First-principles data

SevenNet-0 (machine-learned potential) run on Co1 Cu1 S2 Y4 (Amm2, No. 38) finished: lowest optical phonon at the zone centre (negative if imaginary) = 53.53 cm⁻¹
SevenNet-0 (machine-learned potential) run on Ge1 Ni2 Zr1 (P6_3/mmc, No. 194) finished: lowest optical phonon at the zone centre (negative if imaginary) = 79.66 cm⁻¹
PBEsol run on B1 Cu4 Ni2 Ti2 (I4/mmm, No. 139) finished: lowest optical phonon at the zone centre (negative if imaginary) = -51.82 cm⁻¹
MACE-MPA-0 (machine-learned potential) run on lead telluride (P6_3mc, No. 186), in the HgTe lattice finished: lowest optical phonon at the zone centre (negative if imaginary) = -37.83 cm⁻¹